The (111) facet of B1 LuSe (outermost layer Se, subsurface Lu and, on the other side, outermost layer Lu, subsurface Se) was studied in r2SCAN meta-GGA, where its mean surface energy γ equals 0.85 J/m^2 and its mean direction-averaged surface stress (tensile positive) equals 1.1 N/m.
Within r2SCAN with HSE06 band edges, Se_{i} in Mg5 S4 Se1 (No. 139) is found to have a no. of unpaired electrons for defect charge +2 of 0.00, a no. of unpaired electrons for defect charge +1 of 1 and a no. of unpaired electrons for defect charge 0 of 0.00.